Simulation summary

1. tetragonal AgAl3As2Te2 (P-4m2), As monovacancy (VAs), under the most favorable growth conditions for the defect: r²SCAN+rVV10 with HSE06 band edges (remark: further charges may be stable) defect formation enthalpy with the Fermi energy at midgap 3.14 eV
2. tetragonal strontium tungstate, interstitial O (O_i), under the most favorable growth conditions for the defect: r²SCAN with HSE06 band edges defect formation enthalpy with the Fermi energy at midgap 2.44 eV
3. rhombohedral Ba7Zr(BO3)6 (R-3), interstitial O (O_i), under the most favorable growth conditions for the defect: r²SCAN with HSE06 band edges defect formation enthalpy with the Fermi energy at midgap 1.74 eV
4. wurtzite gallium nitride, Ga-site La (LaGa), under the most favorable growth conditions for the defect: r²SCAN with HSE06 band edges defect formation enthalpy with the Fermi energy at midgap 2.49 eV